| Compound | Symmetry | Case | Theory | Remark | Result |
|---|---|---|---|---|---|
| LiAuTe | F-43m | - | LDA | - | electronic DOS in a window of about ±0.2 eV centered on the Fermi energy 0.063 states/eV per atom; G_Hill 21.14 GPa; VRH Young's modulus 57.49 GPa; second-order elastic constant C11 84.78 GPa; second-order elastic constant C12 60.18 GPa; second-order elastic constant C44 30.38 GPa |
| In2YSi2 | I4/mmm | - | PBEsol | - | electronic DOS in a window of about ±0.2 eV centered on the Fermi energy 0.539 states/eV per atom; ħω_p (directional average) 6.950 eV; intraband plasma energy for polarisation parallel to the basal plane 5.664 eV; Drude ħω_p (c-axis component) 8.985 eV; product of resistivity and electron mean free path, averaged over directions 9.423 10⁻¹⁶ Ω m²; ab-plane ρ × λ 13.64 10⁻¹⁶ Ω m² |
| zinc blende SnGe | - | +3% isotropic strain within the (001) plane | PBEsol | - | electronic DOS in a window of about ±0.2 eV centered on the Fermi energy 0.075 states/eV per atom; strain energy E_s 12.30 meV/atom; direction-averaged in-plane stress σ_ip (positive for tension) 2.179 GPa |
| Au2AgZn | P4/mmm | - | r²SCAN | - | electronic DOS in a window of about ±0.2 eV centered on the Fermi energy 0.259 states/eV per atom; mean carrier speed at the Fermi energy 11.00 10⁵ m/s |
| trigonal Zr2Se3Te | P3m1 | - | BEEF-vdW | - | electronic DOS in a window of about ±0.2 eV centered on the Fermi energy 0.220 states/eV per atom |
| orthorhombic WPt | Pmma | - | MS-PBEl | - | electronic DOS in a window of about ±0.2 eV centered on the Fermi energy 0.634 states/eV per atom; mean carrier speed at the Fermi energy 4.052 10⁵ m/s |
| tetragonal Sc3ZnAl2 | P4/mmm | +3% isotropic strain within the (110) plane | PBEsol | - | electronic DOS in a window of about ±0.2 eV centered on the Fermi energy 0.592 states/eV per atom; strain energy E_s 18.44 meV/atom; direction-averaged in-plane stress σ_ip (positive for tension) 5.020 GPa |
| rhombohedral Ta2V2C3 | R3m | fixed Ta2Nb2C3 cell | optPBE-vdW | - | electronic DOS in a window of about ±0.2 eV centered on the Fermi energy 0.607 states/eV per atom |
| Ti4GaGe | P-6m2 | on the lattice of Ti4GaSn | LAK | - | electronic DOS in a window of about ±0.2 eV centered on the Fermi energy 0.884 states/eV per atom |
| cubic YPt5 | F-43m | fixed YAu5 cell | r2SCAN+SOC | - | electronic DOS in a window of about ±0.2 eV centered on the Fermi energy 0.921 states/eV per atom |
| cubic Ca4Pt | Pm-3m | fixed Ca4Ni cell | LDA | - | electronic DOS in a window of about ±0.2 eV centered on the Fermi energy 0.639 states/eV per atom |
| tetragonal MgCuZn2Se4 | I-42m | - | HSE06 | doubtful: the average over energy may be far from the value at the Fermi level itself, and can even change the other way | electronic DOS in a window of about ±0.2 eV centered on the Fermi energy 0.549 states/eV per atom |
| HfNi5 | Cmmm | +1.5% biaxial strain in the (100) plane | rev-vdW-DF2 | doubtful: the average over energy may be far from the value at the Fermi level itself, and can even change the other way | electronic DOS in a window of about ±0.2 eV centered on the Fermi energy 1.007 states/eV per atom |
| Cd3S2Se | Immm | - | PBEsol | - | electronic DOS in a window of about ±0.2 eV centered on the Fermi energy 0.177 states/eV per atom |
| hexagonal SrAuSb | P-6m2 | - | SCAN | - | electronic DOS in a window of about ±0.2 eV centered on the Fermi energy 0.126 states/eV per atom |
| rhombohedral Mg5Ag | R32 | fixed Mg5In cell | PBEsol | - | electronic DOS in a window of about ±0.2 eV centered on the Fermi energy 0.335 states/eV per atom; ħω_p (directional average) 6.540 eV; intraband plasma energy for polarisation parallel to the basal plane 6.233 eV; Drude ħω_p (c-axis component) 7.114 eV; product of resistivity and electron mean free path, averaged over directions 12.74 10⁻¹⁶ Ω m²; ab-plane ρ × λ 13.83 10⁻¹⁶ Ω m² |